Relaxed structures from a DFT study of the aqueous equilibrium [Mg(C3H2O4)(H2O)4] ⇌ [Mg(C3H2O4)(OH)(H2O)3]⁻ + H⁺; ligand, in any protonation state: malonate

They can include metastable forms and fragments. Learned potentials proposed many of the starting structures.

A dissolved species (3 C, 11 H, 1 Mg and 9 O atoms, charge -1, singlet), relaxed in B3LYP-D4 in a continuum of water:
24
pbc="F F F"
Mg 0.916 -0.901 0.2
O 0.229 0.925 -0.445
C -0.822 1.182 -1.116
O -1.236 0.466 -2.068
C -1.638 2.385 -0.692
C -2.584 2.08 0.49
O -2.557 0.93 1.024
O -3.34 3.014 0.854
H -0.97 3.2 -0.373
H -2.253 2.753 -1.526
O -0.964 -1.195 1.087
O 1.888 -2.529 0.81
O 1.624 0.148 1.914
O 0.218 -1.696 -1.645
O 2.939 -0.642 -0.68
H -0.984 -1.497 2.006
H -1.554 -0.388 1.047
H 1.598 -3.386 0.471
H 2.437 -0.175 2.333
H 1.743 1.106 1.823
H -0.314 -2.505 -1.606
H -0.394 -0.971 -1.967
H 3.007 -1.554 -0.3
H 3.012 -0.749 -1.64

A dissolved species (3 C, 9 H, 1 Mg and 8 O atoms, charge -1, singlet), relaxed in B3LYP-D4 in a continuum of water:
21
pbc="F F F"
Mg 0.512 -0.057 -0.577
O 0.48 -1.24 1.087
C -0.315 -1.21 2.083
O -0.165 -1.903 3.114
C -1.544 -0.299 1.993
C -1.286 1.133 1.516
O -0.592 1.295 0.457
O -1.788 2.077 2.165
H -2.218 -0.76 1.249
H -2.067 -0.282 2.956
O 1.339 -1.372 -1.841
O -1.23 -1.208 -1.452
O 2.331 0.857 0.041
O 0.319 1.303 -2.215
H 1.815 -2.119 -1.455
H 3.031 0.955 -0.623
H 0.978 1.225 -2.923
H -1.728 -0.77 -2.159
H 0.276 2.249 -2.005
H 2.273 1.72 0.481
H -0.423 -1.594 -1.89

A dissolved species (3 C, 7 H, 1 Mg and 7 O atoms, charge -1, singlet), relaxed in B3LYP-D4 in a continuum of water:
18
pbc="F F F"
Mg -0.037 0.882 -0.247
O -1.312 -0.518 0.411
C -1.058 -1.643 0.966
O -1.915 -2.532 1.143
C 0.368 -1.885 1.466
C 1.483 -1.616 0.448
O 1.436 -0.525 -0.212
O 2.397 -2.46 0.332
H 0.459 -2.904 1.859
H 0.533 -1.181 2.301
O -1.76 2.086 -0.558
O 0.769 2.302 0.793
O 0.21 0.908 -2.306
H 1.04 0.609 -2.709
H -1.645 2.991 -0.888
H 1.66 2.14 1.127
H -0.123 1.626 -2.867
H -2.507 1.722 -1.06

A dissolved species (3 C, 5 H, 1 Mg and 6 O atoms, charge -1, singlet), relaxed in B3LYP-D4 in a continuum of water:
15
pbc="F F F"
Mg 0.103 -1.148 0.436
O -1.373 0.151 0.402
C -1.299 1.4 0.114
O -2.294 2.107 -0.126
C 0.087 2.057 0.111
C 1.2 1.336 -0.658
O 1.358 0.078 -0.455
O 1.927 2.003 -1.416
H 0.414 2.091 1.167
H 0.003 3.088 -0.247
O -0.269 -2.564 -0.964
O 0.485 -1.977 2.101
H -0.578 -2.352 -1.86
H 0.899 -2.849 2.129
H -0.665 -3.42 -0.735

A dissolved species with 12 outer waters (3 C, 33 H, 1 Mg and 20 O atoms, charge -1, singlet), relaxed in B3LYP-D4 in a continuum of water:
57
pbc="F F F"
Mg 0.178 -0.673 -0.646
O -0.078 -1.386 1.313
C -1.007 -1.247 2.167
O -0.932 -1.633 3.358
C -2.321 -0.599 1.717
C -2.122 0.58 0.783
O -1.595 0.347 -0.35
O -2.464 1.733 1.15
H -2.869 -1.377 1.161
H -2.911 -0.314 2.593
O 1.988 -1.547 -0.885
O -0.873 -2.33 -1.466
O 1.19 1.104 0.119
O 0.254 0.166 -2.581
H 2.335 -1.906 -0.053
H 1.998 1.211 -0.43
H 1.075 0.083 -3.119
H -1.552 -2.065 -2.134
H -0.035 1.101 -2.692
H 0.672 1.94 0.046
H -0.215 -2.874 -1.956
O 2.495 -2.001 2.105
H 2.76 -1.069 2.271
H 1.545 -1.898 1.859
O 2.644 0.04 -3.978
H 3.111 0.29 -3.142
H 2.744 0.804 -4.565
O -2.849 2.286 3.8
H -2.234 3.013 3.983
H -2.719 2.08 2.84
O 1.422 -3.48 -2.527
H 1.601 -3.166 -3.426
H 1.746 -2.735 -1.914
O 1.284 -2.818 4.524
H 0.461 -2.424 4.152
H 1.925 -2.635 3.805
O -0.538 3.25 -0.098
H -1.317 2.831 0.347
H -0.4 4.104 0.339
O 2.678 0.778 2.465
H 2.116 0.954 1.675
H 3.499 1.264 2.296
O -2.748 -1.499 -3.313
H -2.824 -0.524 -3.159
H -2.359 -1.583 -4.196
O -2.168 -0.01 5.287
H -2.395 0.796 4.773
H -1.765 -0.613 4.624
O -2.958 1.148 -2.572
H -2.518 0.92 -1.719
H -2.323 1.776 -2.966
O 3.429 0.498 -1.428
H 4.32 0.426 -1.056
H 2.941 -0.38 -1.194
O -0.63 2.775 -2.803
H -0.106 3.409 -3.314
H -0.587 3.078 -1.865

A dissolved species with 12 outer waters (3 C, 31 H, 1 Mg and 19 O atoms, charge -1, singlet), relaxed in B3LYP-D4 in a continuum of water:
54
pbc="F F F"
Mg 0.188 1.173 -0.771
O -0.795 0.462 0.909
C -0.597 -0.657 1.475
O -1.532 -1.404 1.862
C 0.838 -1.094 1.745
C 1.819 -0.973 0.579
O 1.805 0.061 -0.143
O 2.641 -1.919 0.41
H 0.852 -2.112 2.145
H 1.219 -0.418 2.531
O -1.629 1.983 -1.59
O 0.585 2.945 0.1
O 1.279 1.6 -2.537
H 1.477 0.762 -3.017
H -1.943 2.731 -1.03
H 1.242 3.493 -0.351
H 0.744 2.141 -3.162
H -2.355 1.318 -1.662
O -2.923 1.993 1.724
H -2.155 1.426 1.478
H -2.727 2.83 1.256
O -3.949 -0.531 0.84
H -3.901 0.412 1.097
H -3.114 -0.9 1.226
O -0.472 -0.668 -1.699
H -1.423 -0.697 -1.93
H 0.05 -0.914 -2.491
O 1.364 2.562 2.593
H 1.074 2.728 1.64
H 1.323 3.43 3.018
O 2.612 -4.193 1.873
H 3.486 -4.591 1.742
H 2.627 -3.356 1.338
O -1.751 4.041 0.198
H -0.777 3.724 0.189
H -1.754 4.961 -0.1
O 3.587 -2.104 -2.123
H 4.4 -1.583 -2.197
H 3.298 -1.998 -1.177
O -3.217 -0.219 -1.751
H -3.96 -0.372 -2.354
H -3.558 -0.392 -0.832
O 2.126 -3.545 4.513
H 2.331 -3.768 3.573
H 2.941 -3.15 4.854
O -1.17 -3.975 2.754
H -1.284 -3.043 2.445
H -2.066 -4.273 2.965
O 1.582 -0.946 -3.542
H 1.655 -1.192 -4.476
H 2.338 -1.393 -3.076
O -0.659 2.969 -3.97
H -1.157 2.702 -3.161
H -0.611 3.936 -3.931

A dissolved species with 12 outer waters (3 C, 35 H, 1 Mg and 21 O atoms, charge -1, singlet), relaxed in B3LYP-D4 in a continuum of water:
60
pbc="F F F"
Mg 1.004 -0.42 -0.637
O 0.232 1.449 -1.266
C -0.77 1.66 -2.023
O -1.049 0.941 -3.019
C -1.679 2.816 -1.655
C -2.401 2.581 -0.321
O -2.571 1.384 0.065
O -2.804 3.591 0.31
H -1.087 3.74 -1.575
H -2.444 2.966 -2.431
O -1.026 -0.826 -0.06
O 1.673 -2.238 -0.056
O 1.355 0.358 1.274
O 0.639 -1.069 -2.629
O 2.95 0.285 -1.206
H -1.096 -1.168 0.866
H -1.586 -0.006 -0.072
H 1.435 -2.964 -0.648
H 2.11 0.025 1.814
H 1.366 1.343 1.313
H 0.295 -1.987 -2.768
H -0.055 -0.429 -2.946
H 3.611 -0.316 -0.794
H 3.093 0.202 -2.176
O 4.201 -1.719 0.206
H 4.801 -2.407 -0.115
H 3.253 -2.065 0.068
O -1.194 3.436 2.583
H -1.833 3.646 1.864
H -1.436 2.509 2.818
O 2.867 -0.171 -3.947
H 3.446 -0.887 -4.248
H 2.047 -0.619 -3.626
O 3.344 -0.915 2.731
H 3.852 -1.189 1.935
H 2.684 -1.639 2.826
O -0.389 -3.58 -2.923
H -1.203 -3.362 -2.405
H 0.097 -4.216 -2.377
O -2.26 0.897 2.768
H -2.474 1.047 1.816
H -1.792 0.037 2.778
O 1.002 3.032 0.878
H 0.628 2.625 0.063
H 0.232 3.21 1.464
O -1.352 5.148 4.734
H -2.274 5.147 5.029
H -1.335 4.528 3.964
O -3.483 -0.434 -3.186
H -3.234 -1.208 -2.638
H -2.683 0.133 -3.159
O 1.298 -2.774 2.427
H 1.434 -2.639 1.416
H 1.399 -3.722 2.595
O -1.157 -1.699 2.527
H -1.819 -2.386 2.691
H -0.271 -2.151 2.588
O -2.503 -2.543 -1.56
H -3.104 -3.04 -0.985
H -1.982 -1.948 -0.96
